{"compound": "ordered chalcopyrite zinc tin diphosphide", "system": "ε = +1.6% along [001], all other strain components zero", "method": "PET-OMat-S (machine-learned potential)", "lowest optical phonon at the zone centre (negative if imaginary) [cm⁻¹]": 81.96}
{"compound": "ZnLaSi", "space_group": "P6₃/mmc", "method": "PBEsol", "lowest optical phonon at the zone centre (negative if imaginary) [cm⁻¹]": 102.0}
{"compound": "Ca₃SrO₄", "space_group": "Pm3̄m", "method": "r²SCAN+D3(BJ)-ATM", "lowest optical phonon at the zone centre (negative if imaginary) [cm⁻¹]": 152.6, "mean electronic relative permittivity": 3.532, "long-wavelength refractive index (mean over directions)": 1.879, "birefringence (extraordinary less ordinary index)": 0.000}
{"compound": "ZnCd₃Se₄", "space_group": "R3m", "system": "at 1 gigapascals", "method": "PET-OMat-S+D3(BJ) (machine-learned potential)", "lowest optical phonon at the zone centre (negative if imaginary) [cm⁻¹]": 24.91}
{"compound": "Bi₂AlIn", "space_group": "R3m", "method": "PET-MAD-S 1.6 (machine-learned potential)", "lowest optical phonon at the zone centre (negative if imaginary) [cm⁻¹]": 27.69}
{"compound": "VWTa₂", "space_group": "P4/mmm", "method": "PET-OMAD-S (machine-learned potential)", "lowest optical phonon at the zone centre (negative if imaginary) [cm⁻¹]": 97.11}
{"compound": "cubic MnZrF6", "space_group": "Fm-3m", "system": "+1% biaxial strain in the (001) plane, other dimensions held", "method": "PET-OMat-S (machine-learned potential)", "lowest optical phonon at the zone centre (negative if imaginary) [cm⁻¹]": 44.99}
{"compound": "In₄AgAu", "space_group": "P2/m", "system": "constrained to the AuAgSn₄ lattice", "method": "PET-OMAD-S (machine-learned potential)", "lowest optical phonon at the zone centre (negative if imaginary) [cm⁻¹]": 41.67}
{"compound": "thallium tetrafluoroaluminate", "space_group": "P4/mmm", "method": "r2SCAN", "lowest optical phonon at the zone centre (negative if imaginary) [cm⁻¹]": 26.76}
{"compound": "Sc₂As", "space_group": "P4/nmm", "method": "LDA", "lowest optical phonon at the zone centre (negative if imaginary) [cm⁻¹]": 123.3}
{"compound": "Mo6RhCu", "space_group": "Pm-3", "method": "MACE-MPA-0 (machine-learned potential)", "lowest optical phonon at the zone centre (negative if imaginary) [cm⁻¹]": 76.40}
{"compound": "Li₂H₄O₂BrI", "space_group": "Pmm2", "system": "ε = +1% along [001], all other strain components zero", "method": "LDA", "lowest optical phonon at the zone centre (negative if imaginary) [cm⁻¹]": 47.20, "mean electronic relative permittivity": 3.396, "long-wavelength refractive index (mean over directions)": 1.843}
{"compound": "Sc₂SiGe", "space_group": "Amm2", "system": "+3.38% shear, axes [010] and [001]", "method": "r2SCAN", "lowest optical phonon at the zone centre (negative if imaginary) [cm⁻¹]": 151.8}
{"compound": "SnLaN", "space_group": "P4/nmm", "method": "HISS+SOC", "lowest optical phonon at the zone centre (negative if imaginary) [cm⁻¹]": 17.53}
{"compound": "Cs2Li3At5", "space_group": "C2/m", "system": "+2.4% biaxial strain in the (100) plane", "method": "PET-MAD-S 1.6 (machine-learned potential)", "remark": "doubtful: it relaxed to a cell whose proportions differ from the given one's by over 8%", "lowest optical phonon at the zone centre (negative if imaginary) [cm⁻¹]": 17.71}
{"compound": "FeAsSe", "space_group": "P21/c", "method": "HSE06", "lowest optical phonon at the zone centre (negative if imaginary) [cm⁻¹]": 128.3}